Computed values

DFT (r2SCAN) gives an O atom (bonded to 1 In, 1 Ga and 1 Zn; 3.90 Å from the defect) at interstitial H (charge +1; as a hydroxyl; nearest metals Zn at 2.2 Å, Ga at 2.3 Å, In at 2.4 Å, In at 2.6 Å and Zn at 2.7 Å) in amorphous form of InGaZnO₄ (remark: not checked against measurements; a learned potential made the glass; without the cell's charged background, about 0.2 eV higher per unit of positive charge; with the core hole its sign may differ) an initial-state chemical shift of the O 1s binding energy from its mean in the defect-free film of 0.04 eV and a ΔEB(O 1s, initial state) with respect to the same site in the defect-free cell of 0.03 eV.